Calculated properties

According to DFT (PBEsol), Cr₃Se₄ (#148) has a V/N of 17.7 Å3/atom.

According to HISS, Fe₃C₂ (#63) (remark: doubtful: the cell isn't fully relaxed) has a theoretical band gap E_g of 0.00 eV.

According to HSE06+D3, Br₃F (#36) (under 2 GPa) has an electron effective mass of 0.60 mₑ.

At the DFT (r2SCAN) level, ZnAuAg₃ (#15) shows a density of 11.65 g/cm3, a mean nearest-neighbour distance of 2.815 Å, a cell parameter a of 5.018 Å, a unit cell dimension b of 14.25 Å, a lattice constant c of 5.028 Å and a cell angle beta (conventional cell) of 111.6 deg.